First-principles data

According to r2SCAN+rVV10, a single Ti adatom on Rh(100) (remark: the program warned about an electronic state) has a nearest Rh neighbor distance in the transition-state geometry of the most favorable hop of 2.15 Å, a height above the topmost atom of the clean surface at the saddle point of the lowest-barrier hop of 1.66 Å, a Bader charge at the transition state of the lowest-barrier hop of 1.20 e and an abs(ms) of the adatom from Hirshfeld partitioning, saddle point of the lowest-barrier hop of 0.00 μ_B.

At the r2SCAN level, an In atom (bonded to 5 O; 3.89 Å from the defect) at an O vacancy holding two H (charge 0; as two H on metals; the missing O was bonded to 2 In, 1 Ga and 1 Zn; nearest metals Zn at 1.7 Å, Ga at 2.0 Å, In at 2.8 Å, In at 2.8 Å and In at 3.2 Å) in amorphous In-Ga-Zn oxide (In:Ga:Zn = 3:2:1) (remark: not checked against measurements; a learned potential made the glass; includes a lasting rearrangement of the glass; with the core hole its sign may differ) shows an initial-state In 1s core-level binding energy shift relative to the In average in the defect-free film of -0.08 eV and an In 1s binding energy shift in the initial-state approximation, relative to the same atom without the defect of -0.09 eV.

According to r2SCAN+rVV10, a wurtzite-phase ZnO (0001) layer between two grounded C-terminated TaC (111) contacts (8 cation planes thick, rock-salt TaC strained to fit the film, abrupt single-domain model, at the interface that the polarization points toward) (remark: not checked against measurements) has an interfacial separation (outermost film cations to first electrode plane) of 2.03 Å, a first-layer buckling of the electrode of 0.00 Å, a Bader charge summed over the near half of the electrode, per interface area of -3.34 e/nm², an average net Bader charge of the outermost O in the film of -1.26 e and a largest outward offset of the film's O from its terminal cation layer of -0.70 Å.

At the transition-state theory on RPBE level, one Zr adatom at the triangular-microfaceted B step of the Au(111) surface (remark: the same calculation in r2SCAN+rVV10 missed its lab check on barriers; the prefactor is assumed, and may be tenfold off; only a scale, as the barrier is under 3 kT) shows a hop frequency per pathway on the terrace at 100 °C of 5.2e+11 s⁻¹, a hop frequency per pathway on the terrace at 250 °C of 1.6e+12 s⁻¹ and a hop frequency per pathway on the terrace at 400 °C of 3.1e+12 s⁻¹.